Simulation summary

ruthenium cobalt silicide (RuCoSi2) [#4], (0 0 1) surface, film 9.1 angstroms in thickness; DFT-PBEsol; work function φ: 4.57 eV
C54-titanium disilicide, (0 0 1) surface, film 8.5 angstroms in thickness; AM05; work function φ: 3.43 eV; vs experiment: TiSi2 (Fddd): work function 4 eV (approximate mid-value of reported values)
InSb3Te6, phosphorus substituting for tellurium (P_Te) (site 5 of 6) in a sheet, P doping level: 8.33%; PBE+D4 (remark: doubtful); work function φ: 4.95 eV
WSSe, neutral sulfur on the tungsten site (S_W) in a sheet, simulation box of 36 atoms; revPBE (remark: doubtful); work function φ: 4.93 eV
Al4BSb5 [#44], (1 0 0) surface, film 6.3 angstroms in thickness; DFT-PBE; work function φ: 4.82 eV
NaCrSe2 [R-3m], (11-20) surface, 7.4 Å film; DFT (LDA); work function φ: 4.27 eV
nickel selenide [#129], sheet, thickness 1 layer; DFT (LDA) (remark: doubtful); work function φ: 4.88 eV
hafnium cobalt iridium silicide (HfCoIrSi2) [#67], (1 1 0) surface, film 4.8 angstroms in thickness; DFT-PBEsol; work function φ: 4.74 eV
CrGeTe2 [#58], (0 0 1) surface, film 8.1 angstroms in thickness; DFT (LDA); work function φ: 4.51 eV
magnesium manganese nitride (MgMnN2) [#122], (1 1 0) surface, film 8.0 angstroms in thickness; DFT-PBEsol (remark: doubtful); work function φ: 4.00 eV
Sr2MnO4, (001) film, about 12 Å thick, with Pb for the outermost Sr; DFT-r2SCAN; work function φ: 4.50 eV
PbGeCTe [P3m1], sheet, 1 layer; DFT-PBE (remark: doubtful); work function φ: 3.97 eV
fcc platinum, (0 0 1) surface, film 11.8 angstroms in thickness; DFT-PBEsol; work function φ: 5.79 eV; vs experiment: Pt (Fm-3m): work function 5.32 eV (effective work function)
ruthenium nickel silicide (RuNi7Si4) [#12], (1 0 0) surface, film 10.1 angstroms in thickness; DFT-PBEsol; work function φ: 4.45 eV
hafnium titanium carbide (HfTiC) [#160], (11-20) surface, film 7.9 angstroms in thickness; DFT-PBEsol; work function φ: 3.17 eV
fcc nickel, (0 0 1) surface, film 5.2 angstroms in thickness; DFT-PBE; work function φ: 4.89 eV; vs experiment: work function 5.22 eV ((001) face)
Sn4C3Ge [#160], (11-20) surface, film 5.7 angstroms in thickness; PBE+D3(BJ) (remark: doubtful); work function φ: 4.40 eV
yttrium scandium nitride (YSc2N3) [#164], (10-10) surface, film 11.2 angstroms in thickness; AM05; work function φ: 2.97 eV
vanadium disilicide, (0001) film, about 11 Å thick, with titanium in place of the outermost vanadium; DFT-PBEsol (remark: doubtful); work function φ: 3.66 eV
Ta3Ge4Si2 [#5], (0 0 1) surface, film 13.4 angstroms in thickness; DFT-PBEsol; work function φ: 4.37 eV
rock-salt InN [Fm-3m], (110) surface, 6.6 Å film; DFT-PBEsol; work function φ: 4.60 eV
intermetallic Hf2Au, (110) film, about 9 Å thick, with zinc in place of the outermost gold; DFT-r2SCAN; work function φ: 4.14 eV
intermetallic NiZnAl4 [#97], (1 0 0) surface, film 12.1 angstroms in thickness; DFT (LDA); work function φ: 4.43 eV
barium tin lead oxide (Ba2SnPbO6), (100) film, about 9 Å thick, with selenium in place of the outermost oxygen; vdW-DF-C09; work function φ: 6.24 eV
Co2CSe [#31], (1 0 0) surface, film 8.3 angstroms in thickness; DFT-PBE; work function φ: 5.13 eV
Co2AgCu4 [C2/m], (100) surface, 15.8 Å film; vdW-DF-C09; work function φ: 4.57 eV
strontium palladium arsenide (SrPd2As2) [#139], (1 0 0) surface, film 4.4 angstroms in thickness; DFT (LDA) (remark: doubtful); work function φ: 4.04 eV
iridium cobalt nickel silicide (IrCoNiSi6) [#107], (1 0 0) surface, film 3.9 angstroms in thickness; DFT-PBE; work function φ: 4.58 eV
titanium cobalt palladium germanide (Ti3CoPd2Ge3) [#38], (1 1 0) surface, film 5.3 angstroms in thickness; DFT-r2SCAN; work function φ: 4.41 eV
TaW [Pm-3m], (110) surface, 9.2 Å film; DFT-PBE; work function φ: 4.75 eV
Ta3NbS8, sheet; DFT-PBEsol; work function φ: 6.01 eV
TiSSe, sheet; DFT-PBE (remark: doubtful); work function φ: 5.57 eV